DFT results

formula  symmetry  case  method  HSE06-D4 adsorption energy of CO [eV]
LiSrP  P63/mmc  (10-11) face, slab: large  the study of adsorption in HSE06+D4 (starting from r2SCAN's structures)  -0.63
AgCuAl2S4  I-4  (100) face, slab: large  the study of adsorption in HSE06+D4 (starting from r2SCAN's structures)  -0.73
AgCu2TaSe4  P-42m  (101) face  the study of adsorption in HSE06+D4 (starting from r2SCAN's structures)  -1.45
scandium sesquisulfide (Sc2S3)  Fddd  (100) face  the study of adsorption in HSE06+D4 (starting from r2SCAN's structures)  -0.58
ZnBeTe2  I-42d  (110) face  the study of adsorption in HSE06+D4 (starting from r2SCAN's structures)  -0.86
Li8Th3ZrTe12  C2  (001) face, slab: large  the study of adsorption in HSE06+D4 (starting from r2SCAN's structures)  -0.88
niobium tetrafluoride (NbF4)  I4/mmm  (001) face  the study of adsorption in HSE06+D4 (starting from r2SCAN+rVV10's structures)  -0.11
RhSbS  Pca21  (010) face, slab: large  the study of adsorption in HSE06+D4 (starting from r2SCAN+rVV10's structures)  -1.56